Calculated properties

optB86b-vdW gives BaSr2As2S6 (Cc) (no spin) a volume of 25.6 Å³/atom.

DFT (r2SCAN) gives Ta9TlGaTe4 (P4/mmm) a bulk modulus of 65 GPa.

DFT (r2SCAN) gives YBeAlO$_4$ (Pnma) a net magnetic moment of 0.00 μB/atom.

hybrid DFT (HSE06) gives Zn8B12O25 (P-43m) a theoretical band gap of 5.02 eV.

DFT (r2SCAN) gives Hf$_6$Zr$_2$N (Fm-3m) a volume of 20.3 Å³/atom.

DFT (r2SCAN) predicts that interstitial H in Ni2Pd4Pt3 (I4/mmm) has a binding energy of one added H atom of 0.08 eV, a volume that one added H atom takes up of 3.7 Å³, a change of the cell's net moment with one H atom added of -1.2 μB and a net moment lost on adding one H atom of 1.20 μB.

the study of adsorption in HSE06 (starting from r²SCAN's structures) gives the (100) surface of MgTa2O6 (P42/mnm) (slab: large) an adsorption energy of OH by HSE06 of 1.66 eV.

DFT (r2SCAN) predicts that the (10-10) face of Hf$_5$InSb$_3$ (P6$_3$/mcm) has a surface energy of 1.15 J/m2.

r²SCAN+U predicts that La4Co3WO12 (P21/c) has a density of 7.18 g/cm³ and an energy above competing phases of 10 meV/atom.

a learned potential, on slabs that it relaxed and DFT didn't gives La$_3$O$_4$(NO$_3$) (Cmmm) a mean surface energy of the equilibrium shape, from slabs that a learned potential relaxed and DFT didn't of 0.47 J/m², a share of the equilibrium shape on its main form of face, from slabs that a learned potential relaxed and DFT didn't of 68 %, a flatness of the equilibrium shape, from slabs that a learned potential relaxed and DFT didn't of 1.23, an elongation of the equilibrium shape, from slabs that a learned potential relaxed and DFT didn't of 1.43 and a sphericity of the equilibrium shape, from slabs that a learned potential relaxed and DFT didn't of 0.82.

DFT (r2SCAN) gives Ac3Ta3N8 (P4/mbm) a formation energy of -1.55 eV/atom.

DFT (r2SCAN) gives the point defect H$_{\mathrm{i}}$ in LiGdSn (P6$_3$mc) a change of the cell's net moment with one H atom added of 0.34 μB.